Computed values

When [ReO3(H3SiO4)(H2O)2](aq) (distorted octahedral, singlet, ligand bound by 1 O, protonated at O ×3; ligand, in any protonation state: silicate) is calculated with B3LYP-D4/C-PCM with no outer waters, the bond length from Re to the ligand's O is 1.957 Å, the shortest bond length from Re to oxo is 1.715 Å, the longest bond length from Re to oxo is 1.729 Å, the shortest bond length from Re to water is 2.317 Å and the longest bond length from Re to water is 2.322 Å.